[PBEsol, Reuss's bound at 300 K] CsCl-type LaMg: PBEsol Reuss bulk modulus K_R at 300 K = 35 GPa
[PBEsol, Reuss's bound at 300 K] CsCl-type YZn: PBEsol Reuss bulk modulus K_R at 300 K = 64 GPa; vs experiment: bulk modulus = 62 GPa